| Compound | Space group | Functional | Lowest ω_opt(Γ) (< 0 if imaginary) [cm⁻¹] |
|---|---|---|---|
| intermetallic FeCo5Pd2 | P3m1 | DFT (PBEsol) | 29.75 |
| intermetallic TaNbNi | Fddd | MACE-MPA-0 (machine-learned potential) | 65.56 |